DFT results

r2SCAN meta-GGA gives Cs2ZrAs2O6 (P-3m1) (remark: without LO-TO splitting) a highest Γ-point phonon frequency of 752 1/cm.
r2SCAN meta-GGA predicts that Li3Ge (R3m) has a crystallographic density Dx of 2.58 g/cc, a formation energy ΔEcp relative to the most competing phases of 13 meV per atom, a cohesive energy of 2.52 eV per atom and a DOS at the Fermi level of 0.16 per eV per atom.
r2SCAN+rVV10 gives LiMg2In2 (R-3m) a spectral width of the hyperbolic region of 0.00 eV, a CIELAB chroma of 1, a CIE 1976 lightness (L*) of 92, a CIE a* of 0.00, a yellowness (b*) of 0.00 and a lowest principal plasma energy of 6.27 eV.
r2SCAN meta-GGA predicts that B2 PdAl (Pm-3m) has a crystallographic density Dx of 7.80 g/cc, a formation energy ΔEcp relative to the most competing phases of 35 meV per atom, a cohesive energy of 4.74 eV per atom and a DOS at the Fermi level of 0.30 per eV per atom. In experiments on it, the density is 7.812 g/cm³ (cubic, phase stable above 1128 K, X-ray).
r2SCAN meta-GGA gives NbGeSb (P4/nmm) a spectral width of the hyperbolic region of 0.00 eV, a CIELAB chroma of 3, a CIE 1976 lightness (L*) of 76, a CIE a* of -1, a yellowness (b*) of -3 and a lowest principal plasma energy of 2.06 eV.
r2SCAN meta-GGA gives CaHgCd (P-6m2) a net magnetic moment μ of 0.00 Bohr magnetons per atom.
r2SCAN meta-GGA gives sodium antimonite (Cc) a maximum zone-center phonon frequency without the nonanalytic correction of 691 1/cm, a Raman shift of the most intense peak of 385 1/cm, a Raman efficiency of the most intense line above 50 cm⁻¹ of 475.1 10⁻⁹ per cm and steradian, a differential Raman cross-section per unit volume summed over all non-LO lines above 50 cm⁻¹ of 1679.1 10⁻⁹ per cm and steradian and an area of the strongest Raman peak normalized to the total area above 50 cm⁻¹ (LO phonons omitted) of 28 %.
the Bethe-Salpeter equation (on r2SCAN's bands, from G0W0's gap) gives Rb2Al2As2O7 (P-3m1) a calculated first bright exciton energy (based on the G0W0 gap) of 5.83 eV.
HSE06 hybrid DFT gives PtSnS (Pmn21) a calculated band gap of 0.34 eV.
r2SCAN+rVV10 gives In2MoS2 (P3m1) a largest minus smallest principal plasma frequency of 6.16 eV.
r2SCAN+rVV10 gives iridium(III) iodide (C2/m) a calculated minimum direct energy gap of 1.45 eV.
r2SCAN+rVV10 gives KNaSb2S4 (C2) a crystallographic density Dx of 3.42 g/cc, a formation energy ΔEcp relative to the most competing phases of 20 meV per atom and a cohesive energy of 3.32 eV per atom.
r2SCAN meta-GGA gives gamma-copper(I) iodide (F-43m) a crystallographic density Dx of 5.79 g/cc, a formation energy ΔEcp relative to the most competing phases of 22 meV per atom and a cohesive energy of 2.77 eV per atom. Measurements on CuI (F-43m) find a density of 5.63 g/cm³ (marshite) and a cohesive energy of 123 kcal/mol, or 2.67 eV per atom.
r2SCAN+rVV10 predicts that SnTaO3F (Pc) has a net magnetic moment μ of 0.00 Bohr magnetons per atom.
r2SCAN+rVV10 gives potassium hexabromoplatinate(IV) (I4/m) a net magnetic moment μ of 0.00 Bohr magnetons per atom.
r2SCAN+rVV10, averaged at 300 K gives chromium(III) sulfide (C2/m) a ⟨mh*⟩ of 0.82 m₀.